Compound	Symmetry	Case	Functional	Remark	Result	expt.
monoclinic LaRuSi2	P2_1/m	Pt_Ru center, on 1 of 8 sublattice sites	r²SCAN	-	unit-cell parameter a 4.537 Å; b lattice parameter 4.141 Å; cell parameter along the c axis 8.367 Å; average bond length at the dopant site (5 nearest neighbors) 2.481 Å; volume change per atom 0.372 %	-
tetragonal CrRu2Zn	P4/mmm	-	MACE-MPA-0 (machine-learned potential)	-	cell volume per atom 13.4 Å³ per atom	-
tetragonal FePt14Ti	P4/mmm	neutral V_Pt center (site 5 of 5), 32-atom simulation cell, with respect to the elemental phases	MACE-MPA-0 (machine-learned potential)	-	formation energy E_f 1.40 eV	-
TiAl3-type InPd3	I4/mmm	Sn_Pd center (site 2 of 2), on 1 of 24 sublattice sites	PBEsol	-	D(E) averaged from about 0.4 eV below to about 0.4 eV above EF 0.472 states/eV per atom	-
HfSeTe	-	neutral Hf vacancy (next to 3 Se and 3 Te) in a sheet, 27-atom cell	r²SCAN	doubtful	work function Φ 5.62 eV	-
rhombohedral Al3InP4	R3m	Ti_In center, on 1 of 4 sublattice sites	LDA	doubtful: it includes the strain energy of another functional's geometry	substitutional energy -0.10 eV	-
(1 1 0) orthorhombic Cu2GeHgS2Se2 surface	Fmm2	d_slab = 5.6 Å	LDA	-	electron affinity (EA) 4.80 eV	-
trigonal CdSeTe5Zn5	P3m1	P_Se center, on 1 of 4 sublattice sites	EV93	-	calculated widest gap in the density of states around EF 1.640 eV; calculated ε(lowest unoccupied) − ε(highest occupied) 0.000 eV	-
SrGaSiH	P3m1	(11-20) surface, 6.2 Å film	HSE12	doubtful: it includes the strain energy of another functional's geometry	specific surface energy 0.93 J/m^2	-
Ru5Ir6Co	Immm	-	PBEsol	-	cell volume per atom 13.5 Å³ per atom	-
MnMoO6Te	-	neutral V_Mn center in a sheet, cell size N_atoms = 36	HSE06	doubtful	electron affinity (EA) 5.50 eV	-
hexagonal AuCuSi2Y2	P-6m2	Pt_Cu center, on 1 of 4 sublattice sites	SOGGA	-	substitutional energy -1.54 eV	-
orthorhombic PdScSi	Pnma	Sn_Si center, on 1 of 8 sublattice sites	HSE06	-	substitutional energy 0.64 eV	-
TlSe-type InGaTe2	I4/mcm	Si substituting for Ga, 1 in 8	PET-OMat-S (machine-learned potential)	-	substitutional energy 0.88 eV	-
(1 1 0) tetragonal Co3Rh surface	P4/mmm	d_slab = 5.4 Å	PBEsol+DMFT	-	largest long-lived d-shell local moment in the paramagnetic state 1.360 μ_B; largest equal-time local magnetic moment of any d shell 1.814 μ_B; quasiparticle mass renormalisation 3.247	-
CdHgS2	P3m1	(11-20) surface, 8.3 Å film	r²SCAN	-	electron affinity (EA) 4.32 eV	-
orthorhombic HfS4Sn	Pmc2_1	-	LDA	doubtful: it includes the strain energy of another functional's geometry	formation energy from the elements -1.03 eV per atom	-
cubic CoMnSiV	F-43m	Nb_V center, on 1 of 8 sublattice sites	r²SCAN	doubtful	unit-cell parameter a 5.652 Å; average bond length at the dopant site (8 nearest neighbors) 2.494 Å; volume change per atom 1.535 %	-
(1 1 0) tetragonal Hf3Mg5 surface	P4/mmm	d_slab = 4.4 Å	WC	-	D(E) averaged from about 0.2 eV below to about 0.2 eV above EF 0.759 states/eV per atom	-
tetragonal B4C4LaLu	P4/m	-	PBEsol+D3(BJ)	doubtful: it includes the strain energy of another functional's geometry	enthalpy of mixing ΔH_mix from the P4/mbm end members LuB2C2 and LaB2C2 33.60 meV per atom	-
orthorhombic CaCuMg	Pbcm	In_Mg center, on 1 of 8 sublattice sites	PET-OMAD-S (machine-learned potential)	-	substitutional energy -0.65 eV	-
cubic Ge6Ir7Ti4	Im-3m	neutral Ge_Ti center, cell size N_atoms = 34	HSE06	doubtful: the average over energy may be far from the value at the Fermi level itself, and can even change the other way	D(E) averaged from about 0.4 eV below to about 0.4 eV above EF 0.190 states/eV per atom	-
monoclinic AlCuTe2	Pm	sheet, 1 monolayer	HISS	-	calculated bandgap 2.37 eV	bulk AlCuTe2 (I-42d): band gap 2.06 eV (approximate)
rhombohedral Al2CuTi	R-3m	-	PET-OMAD-S (machine-learned potential)	-	Hill shear modulus 46.93 GPa; aggregate Young's modulus Y (VRH) 122.2 GPa; elastic stiffness coefficient c11 142.4 GPa; elastic stiffness coefficient c12 83.89 GPa; elastic stiffness coefficient c13 62.69 GPa; elastic stiffness coefficient c33 228.9 GPa	-